First-principles data

HSE06 on r2SCAN geometries run on a-GaZnO (Ga:Zn = 1:5), O vacancy holding one H (charge 0; with one electron trapped on metals) (remark: not checked against measurements; a learned potential made the glass; such forms are almost never the stable ones; some sites may ionize in a larger cell; some sites aren't minima in HSE06) finished: second-moment width √M2 of the whole EPR spectrum from In, Ga and H hyperfine couplings (mean value for 11 sites) = 37.7 mT, standard deviation σ of the entire electron paramagnetic resonance spectrum due to indium, gallium and hydrogen hyperfine splittings, smallest of 11 sites = 0.8 mT, σ of the entire EPR pattern (In, Ga and H hfs), max of 11 sites = 89.1 mT, 1σ scatter over 11 sites in the square root of the second central moment of the full ESR spectrum from In, Ga and H hyperfine splittings = 35.0 mT